Measurements on unstrained SnS2 (CdI2 type (C6), P-3m1) find a smallest direct gap of 2.88 eV (direct transition, optical absorption). At the r2SCAN meta-GGA level, 2H-tin(IV) sulfide (No. 164) (uniaxially strained by -3.6% along [1$\bar{1}$00]) shows a computed smallest direct gap of 2.170 eV.
At the DFT (PBEsol) level, HfPtSi (Pnma) (+3.6% biaxial strain in the (001) plane) shows a longest distance from Hf to its first shell of neighbours of 3.532 Å and a strain normal to the (001) plane of -2.380 %.
According to DFT (PBEsol), NaO3Br (P213) (on the lattice of NaO3Cl) (remark: without LO-TO splitting) has a top optical phonon of 806 cm⁻¹.
According to HSE06 hybrid DFT, praseodymium sesquioxide (Pr$_{2}$O$_{3}$) (No. 164) has a net moment of 0.8 μB per atom.
At the DFT (PBEsol) level, CoCuGeSi (No. 26) (uniaxially strained by -1.2% along [010]) shows a density of states within about 0.2 eV of the Fermi level of 0.306 states/eV per atom, an energy relative to the unstrained cell of 0.865 meV/atom and a uniaxial stress, positive in tension of -1.605 GPa.
At the PET-OMat-S (machine-learned potential) level, RbSr$_{3}$AsSe$_{2}$ (No. 123) shows a shear modulus (Hill average) of 15.31 GPa, a Young's modulus (Hill average) of 38.83 GPa, an elastic constant C11 of 58.74 GPa, an elastic constant C12 of 5.10 GPa, an elastic constant C13 of 9.64 GPa and an elastic constant C33 of 92.07 GPa.
At the rSCAN level, CoFe (No. 221) (uniaxially strained by +3% along [111]) (remark: doubtful) shows a mean Fermi velocity of 7.345 10⁵ m/s.
According to DFT (PBEsol), HfMoO$_{4}$ (No. 14) has a density of 7.927 g/cm³, a mean distance to the nearest neighbour of 2.019 Å, a lattice constant a of 5.690 Å, a lattice constant b of 4.773 Å, a lattice constant c of 5.690 Å and a β of the conventional cell of 113.4 °.
At the DFT (PBEsol) level, Mg$_{2}$Pt (No. 180) (same cell size and shape as Mg$_{2}$Ni) shows a density of states within about 0.4 eV of the Fermi level of 0.350 states/eV per atom.
At the DFT (PBEsol) level, FeCoPt (No. 12) shows a shortest distance from Fe to its first shell of neighbours of 2.552 Å and a longest distance from Fe to its first shell of neighbours of 2.646 Å.
According to HSE06 hybrid DFT, a sheet of Mo3Se5S (+0.75% biaxial strain in its plane) has a computed band gap of 1.9 eV.
According to GW (G0W0@PBE), ordered AlTe$_{0.25}$Se$_{0.25}$S$_{0.5}$ (No. 156) has a computed band gap of 1.6 eV.
Experiment gives HfSiO4 (amorphous) a band gap of 6.0 eV. At the HSE06 hybrid DFT level, HfSiO4 (Cmmm) shows a computed band gap of 3.4 eV.
At the HSE06@PBE level, Cs$_{2}$Sn$_{2}$Cl$_{3}$I$_{3}$ (No. 115) shows a computed smallest direct gap of 1.296 eV.
At the DFT (PBEsol) level, HfTi7N8 (P2/m) shows a volume of 10 Å³ per atom.
According to DFT (PBE), Be3CdS2Te2 (R3m) (on the lattice of Be3ZnS2Te2) has a bulk modulus of 79 GPa.
At the SevenNet-l3i5 (machine-learned potential) level, marcasite-type ruthenium diarsenide (uniaxially strained by +1.5% along [010]) shows a lowest optical phonon at the zone centre (negative if imaginary) of 85.99 cm⁻¹.
At the GFN1-xTB (tight binding) level, CoNiSi$_{2}$ (No. 31) ((100) biaxial strain, ε = -0.5%) shows an energy relative to the unstrained cell of 0.452 meV/atom and a mean in-plane stress, positive in tension of -0.814 GPa.
According to MACE-MPA-0 (machine-learned potential), HfZr$_{2}$S$_{6}$ (No. 139) has a volume of 20 Å³ per atom.
According to LAK, Co$_{2}$CuIn (No. 156) (same cell size and shape as Co$_{2}$CuAl) (remark: doubtful) has a spin polarisation near the Fermi level of -30.94 %.
According to DFT (PBE), a 2D sheet of hafnium disulphide (HfS$_{2}$) has a lattice constant a of 3.650 Å, a mean distance to the nearest neighbour of 2.556 Å and a height between the outermost atoms of 2.891 Å.
In the lab, InN (P63mc) shows a formation enthalpy of -4.8 kcal/mol (298 K). According to WC, rock-salt indium(III) nitride has an energy of formation of 0.1 eV per atom.
According to r2SCAN meta-GGA, CdSnPbBr$_{6}$ (No. 149) (at 8 GPa) has a volume of 28 Å³ per atom.
According to PET-OMat-S (machine-learned potential), Zr$_{3}$C$_{2}$ (No. 194) (at 4 GPa) has a volume of 16 Å³ per atom.